Ta2WCo9 (space group R3m); GGA-PBEsol; ΔH_f -0.23 eV atom⁻¹
TiNi4Pt5 intermetallic (space group P4/mmm, No. 123); EAM (force field); C44 78.81 GPa; Poisson's ratio ν_H in the Hill approximation 0.382; longitudinal acoustic velocity (polycrystalline average) 4.139 km s⁻¹; speed of sound (shear waves, polycrystal) 1.810 km s⁻¹; Debye temperature (elastic) 257.0 K
indium scandium aluminum nitride (InSc2Al4N7) (space group R3m, No. 160); r2SCAN meta-GGA; orientationally averaged effective hole mass (harmonic average) 0.760 mₑ
In2AlAs3 (space group Cmcm), on the lattice of In2AlSb3; GGA-PBEsol; electronic DOS in a window of about ±0.4 eV centered on the Fermi energy 0.525 states/eV per atom
Cd5S4Se (space group R3m), +1% biaxial strain in the (0001) plane; PET-OMAD-S (machine-learned potential); atomic volume 25.7 Å3/atom
cobalt nickel germanide (Co3NiGe4) (space group C2/m, No. 12); HSE12s; electronic DOS in a window of about ±0.2 eV centered on the Fermi energy 0.237 states/eV per atom
NiCu2Al4 (space group Cmmm), on the lattice of IrCu2Al4; r2SCAN meta-GGA; electronic DOS in a window of about ±0.2 eV centered on the Fermi energy 0.192 states/eV per atom; G_Hill 72.53 GPa; Hill Young's modulus E_H 177.6 GPa; Poisson's ratio ν_H in the Hill approximation 0.224; longitudinal acoustic velocity (polycrystalline average) 6.478 km s⁻¹; speed of sound (shear waves, polycrystal) 3.862 km s⁻¹
CdZn2SeTe2 (space group P3m1, No. 156), ε_[11-20] = -0.75%, uniaxial; MACE-MPA-0 (machine-learned potential); atomic volume 30.0 Å3/atom
bismuth selenochloride (BiSeCl) (space group P21/m, No. 11); HSE06+D3; unit-cell parameter a 6.226 Å; lattice constant b 4.108 Å; lattice constant c 7.211 Å; mass density 5.824 g/cm^3; avg. NN distance r_NN 2.842 Å; lattice parameter β (conventional cell) 90.86 degrees
WOs2Ga intermetallic (space group P4/mmm, No. 123); HSE06 hybrid DFT; electronic DOS in a window of about ±0.2 eV centered on the Fermi energy 0.380 states/eV per atom; mean Fermi velocity ⟨v_F⟩ 7.578 10⁵ m/s
IrCo3Al4 (space group P4/mmm); DFT-LDA; electronic DOS in a window of about ±0.2 eV centered on the Fermi energy 0.469 states/eV per atom
calcium scandate (CaSc2O4) (space group Pnma, No. 62), at 10 GPa; ωB97X; calculated direct gap E_g,dir 10.49 eV